At the r²SCAN level, AgGa3 (space group Pmm2) shows a plasma frequency of 7.99 eV, a rms Fermi velocity of 12.5 ×10⁵ m/s, a resistivity times mean free path of 10.3 ×10⁻¹⁶ Ω m², a lowest plasma frequency of 6.02 eV, a highest plasma frequency of 9.58 eV and a resistivity times mean free path along best axis of 7.47 ×10⁻¹⁶ Ω m².

According to r²SCAN, Mg2IrGe2 (space group P4/mbm) has a plasma frequency of 3.83 eV, a rms Fermi velocity of 8.09 ×10⁵ m/s, a resistivity times mean free path of 27.2 ×10⁻¹⁶ Ω m², a lowest plasma frequency of 3.28 eV, a highest plasma frequency of 4.75 eV and a resistivity times mean free path along best axis of 18.1 ×10⁻¹⁶ Ω m².

According to r²SCAN, Ca2PtAu3Al4 (space group P-4m2) has a plasma frequency of 5.05 eV, a rms Fermi velocity of 6.68 ×10⁵ m/s, a resistivity times mean free path of 13.6 ×10⁻¹⁶ Ω m², a lowest plasma frequency of 3.26 eV, a highest plasma frequency of 5.74 eV and a resistivity times mean free path along best axis of 10.6 ×10⁻¹⁶ Ω m².

At the r2SCAN+rVV10 level, the Ba-Sr-Bi compound Ba2SrBi2 (space group P4/mbm) shows a plasma frequency of 0.62 eV, a rms Fermi velocity of 3.03 ×10⁵ m/s, a resistivity times mean free path of 407 ×10⁻¹⁶ Ω m², a lowest plasma frequency of 0.40 eV, a highest plasma frequency of 0.92 eV and a resistivity times mean free path along best axis of 196 ×10⁻¹⁶ Ω m².

According to r²SCAN, the yttrium nickel germanide Y2NiGe6 (space group Cmmm) has a plasma frequency of 4.76 eV, a rms Fermi velocity of 7.29 ×10⁵ m/s, a resistivity times mean free path of 17.5 ×10⁻¹⁶ Ω m², a lowest plasma frequency of 2.22 eV, a highest plasma frequency of 5.95 eV and a resistivity times mean free path along best axis of 11.5 ×10⁻¹⁶ Ω m².

According to r²SCAN, the Cu-Zn-Al compound Cu5ZnAl2 (space group I4/mmm) has a plasma frequency of 8.15 eV, a rms Fermi velocity of 11.5 ×10⁵ m/s, a resistivity times mean free path of 8.74 ×10⁻¹⁶ Ω m², a lowest plasma frequency of 8.02 eV, a highest plasma frequency of 8.21 eV and a resistivity times mean free path along best axis of 8.53 ×10⁻¹⁶ Ω m².

At the r²SCAN level, the yttrium tin carbide Y7Sn3C2 (space group I4/mmm) shows a plasma frequency of 1.76 eV, a rms Fermi velocity of 2.87 ×10⁵ m/s, a resistivity times mean free path of 47.1 ×10⁻¹⁶ Ω m², a lowest plasma frequency of 1.45 eV, a highest plasma frequency of 1.90 eV and a resistivity times mean free path along best axis of 41.5 ×10⁻¹⁶ Ω m².

At the r²SCAN level, the Fe-Ir compound FeIr3 (space group Imm2) shows a plasma frequency of 5.38 eV, a rms Fermi velocity of 4.96 ×10⁵ m/s, a resistivity times mean free path of 9.03 ×10⁻¹⁶ Ω m², a lowest plasma frequency of 3.50 eV, a highest plasma frequency of 7.08 eV and a resistivity times mean free path along best axis of 5.67 ×10⁻¹⁶ Ω m².

According to r²SCAN, the Hf-Ta-Mn-Ru compound HfTaMnRu (space group P4mm) has a plasma frequency of 3.50 eV, a rms Fermi velocity of 5.94 ×10⁵ m/s, a resistivity times mean free path of 26.1 ×10⁻¹⁶ Ω m², a lowest plasma frequency of 3.12 eV, a highest plasma frequency of 3.67 eV and a resistivity times mean free path along best axis of 24.2 ×10⁻¹⁶ Ω m².

According to r²SCAN, the Zr-Co-Zn compound Zr2CoZn (space group P4/mmm) has a plasma frequency of 2.79 eV, a rms Fermi velocity of 3.37 ×10⁵ m/s, a resistivity times mean free path of 22.8 ×10⁻¹⁶ Ω m², a lowest plasma frequency of 2.25 eV, a highest plasma frequency of 3.03 eV and a resistivity times mean free path along best axis of 19.7 ×10⁻¹⁶ Ω m².

At the r²SCAN level, the lanthanum rhodium zinc silicide LaRhZnSi2 (space group I-4m2) shows a plasma frequency of 4.04 eV, a rms Fermi velocity of 5.06 ×10⁵ m/s, a resistivity times mean free path of 15.9 ×10⁻¹⁶ Ω m², a lowest plasma frequency of 3.74 eV, a highest plasma frequency of 4.58 eV and a resistivity times mean free path along best axis of 12.2 ×10⁻¹⁶ Ω m².

At the r²SCAN level, the Ba-Cd-In compound Ba6Cd2In (space group Fmmm) shows a plasma frequency of 2.72 eV, a rms Fermi velocity of 4.09 ×10⁵ m/s, a resistivity times mean free path of 28.5 ×10⁻¹⁶ Ω m², a lowest plasma frequency of 2.35 eV, a highest plasma frequency of 2.93 eV and a resistivity times mean free path along best axis of 24.2 ×10⁻¹⁶ Ω m².